the tungsten chromium nitride WCrN2 [P3m1] was studied in GGA-PBE (remark: doubtful), where its formation energy equals -0.35 eV/atom.